| Compound | Symmetry | Method | Result |
|---|---|---|---|
| Pu<sub>3</sub>AlS<sub>6</sub> | Cmc2<sub>1</sub> | r2SCAN | nearest neighbours (Al–S) 2.25 Å; nearest neighbours (Pu–S) 2.71 Å |
| Na2Li2NiTeO6 | C2 | r2SCAN+U | nearest neighbours (Te–O) 1.94 Å; nearest neighbours (Li–O) 1.98 Å; nearest neighbours (Ni–O) 2.07 Å; nearest neighbours (Na–O) 2.26 Å |
| ThCs<sub>2</sub>Po<sub>3</sub> | C2/m | r2SCAN+rVV10 | nearest neighbours (Th–Po) 3.24 Å; nearest neighbours (Cs–Po) 3.68 Å |
| Na4Ho3BiO8 | R-3m | r2SCAN | nearest neighbours (Ho–O) 2.28 Å; nearest neighbours (Bi–O) 2.37 Å; nearest neighbours (Na–O) 2.45 Å |
| FeNb<sub>2</sub>Si<sub>2</sub> | Immm | r2SCAN | nearest neighbours (Fe–Si) 2.27 Å; nearest neighbours (Nb–Si) 2.66 Å |
| Na<sub>8</sub>Sb<sub>2</sub>S | C2/m | r2SCAN+rVV10 | nearest neighbours (Na–S) 2.70 Å; nearest neighbours (Na–Na) 3.09 Å; nearest neighbours (Na–Sb) 3.11 Å |
| CeLiGe<sub>2</sub> | Pnma | r2SCAN | nearest neighbours (Ge–Ge) 2.52 Å; nearest neighbours (Li–Ge) 2.58 Å; nearest neighbours (Ce–Ge) 3.11 Å |
| VCoO<sub>4</sub> | C2/m | r2SCAN+U | nearest neighbours (V–O) 1.63 Å; nearest neighbours (Co–O) 1.87 Å |